Simulation summary

Compound  Symmetry  System  Method  Minimum distance between the two gold atoms [Å]
MnAl₁₀Au₂  P1, #1  two solute atoms near each other  r2SCAN meta-GGA  2.997
Mn₆Cu₅AuGa₆  C2/m, #12  two solute atoms near each other  DFT (PBEsol)  3.550